Calculated properties

In experiments on SrO (Fm-3m) at ambient pressure, the band gap is 5.8 eV.
Task: estimate the GGA-PBEsol result for rock-salt SrO in Fm-3m (at 16 GPa).
Answer: theoretical band gap 2.98 eV

Q: What does r²SCAN give for the Hf-Pd compound HfPd3 in Pm-3m (remark: without LO-TO splitting)?
A: The highest zone-center phonon frequency is 201 cm-1.

Task: estimate the PET-MAD-S 1.6 (machine-learned potential) result for orthorhombic SnS in Pnma.
Answer: lowest optical phonon at the zone centre (negative if imaginary) 33.62 cm⁻¹

Task: estimate the r²SCAN result for the lithium nickel phosphide LiNi2P2 in I4/mmm ((001) plane strained biaxially by +4.5%, remaining dimensions unchanged).
Answer: density of states within about 0.2 eV of the Fermi level 0.519 states/eV per atom, energy relative to the unstrained cell 40.28 meV/atom and mean in-plane stress, positive in tension 10.15 GPa

Q: What does r²SCAN give for the barium yttrium oxide Ba2Y2O5 in C2/m (under uniaxial strain of -4.5% in the [100] direction)?
A: The volume is 17.0 Å³/atom.

Task: estimate the PET-MAD-S 1.6 (machine-learned potential) result for Hg2SnSiAs4 in I-4.
Answer: elastic constant C44 38.57 GPa, Poisson's ratio (Hill average) 0.299, longitudinal speed of sound in a polycrystal 3.818 km/s, transverse speed of sound in a polycrystal 2.046 km/s and elastic Debye temperature 228.8 K

Task: estimate the r²SCAN result for Ba2InAsO6 in Fm-3m.
Answer: formation energy -2.27 eV/atom

Task: estimate the r²SCAN result for the lithium gallium sulfide LiGaS2 in P-4m2.
Answer: mean electron effective mass 0.26 m_e

Task: estimate the PET-MAD-S 1.6 (machine-learned potential) result for the Sr-Au-Zn-Ga compound SrAuZn2Ga in Imm2.
Answer: volume 20.8 Å³/atom

Q: What does GGA-PBEsol give for the lithium strontium oxide Li2SrO2 in P-3m1?
A: The density is 3.753 g/cm³, the mean distance to the nearest neighbour is 2.033 Å, the lattice constant a is 3.483 Å, the lattice constant c is 5.622 Å and the mean distance from the Li site to its 7 nearest neighbours is 2.192 Å.

Q: What does r²SCAN give for the strontium manganese ruthenium phosphide SrMnRuP2 in I-4m2 (remark: not the ground state; doubtful: it relaxed to a cell whose proportions differ from the given one's by over 8%)?
A: The volume is 18.3 Å³/atom.

Q: What does LDA give for Ga5N2As3 in Imm2 (remark: doubtful: it includes the strain energy of another functional's geometry)?
A: The formation energy is -0.30 eV/atom.

Q: What does GGA-PBEsol give for LiFe2IO6 in R3 (remark: without LO-TO splitting)?
A: The highest zone-center phonon frequency is 604 cm-1.

Task: estimate the LDA result for Ge2PtS2Te in P3m1.
Answer: density of states within about 0.2 eV of the Fermi level 0.588 states/eV per atom

Q: What does HSE06+D3 give for N3Cl in Cmc2_1?
A: The theoretical smallest direct gap is 3.931 eV.

Q: What does HSE06 give for Fe5SiAs in P4/mmm ((001) plane strained biaxially by -2%)?
A: The theoretical band gap is 0.00 eV.

In experiments on CuAlTe2 (I-42d) at ambient pressure, the band gap is 2.06 eV (approximate).
Q: What does HSE06+D3(BJ) give for the copper aluminum telluride CuAlTe2 in Pm (under 0.5 GPa pressure) (remark: doubtful)?
A: The theoretical smallest direct gap is 1.307 eV.

Q: What does r²SCAN give for Cu2GaBSe4 in I-4?
A: The formation energy is -0.37 eV/atom.

Task: estimate the GGA-PBEsol result for Li3PSe4 in P-43m.
Answer: mean electron effective mass 0.74 m_e

Task: estimate the LDA result for InGa5PAs5 in Pmm2.
Answer: formation energy -0.31 eV/atom

Q: What does GGA-PBEsol give for the Ca-Ru-Ga compound CaRuGa2 in P4/mmm (remark: without LO-TO splitting)?
A: The highest zone-center phonon frequency is 227 cm-1.

Task: estimate the GGA-PBEsol result for the calcium bismuth oxide CaBi2O6 in P-31m.
Answer: volume 14.7 Å³/atom

Q: What does MACE-MPA-0+D3(BJ) (machine-learned potential) give for the barium cadmium lead sulfide BaCd2Pb3S6 in C2/m?
A: The bulk modulus is 52 GPa.

Q: What does HSE06 give for the strontium zinc aluminum germanide SrZn2AlGe in Fmm2?
A: The density of states within about 0.4 eV of the Fermi level is 0.196 states/eV per atom and the highest zone-centre vibration of the computed cell is 322.9 cm⁻¹.